{"compound": "wurtzite AlN", "space_group": "P63mc", "system": "Li on Al's site next to S on N's site, charge +2, spin 3/2, about C3v symmetry, nucleus: Al with 3 N at 1.85 to 1.86 Å and 1 S at 2.27 Å, 3.21 Å from the atom with the most spin, mean of 3 alike", "method": "r²SCAN on HSE06 geometries", "remark": "the ground state is unsure; the isotropic part lacks core polarization", "²⁷Al isotropic hyperfine coupling constant [MHz]": 0.49, "b(²⁷Al) = (A∥ − A_iso)/2 [MHz]": 0.57}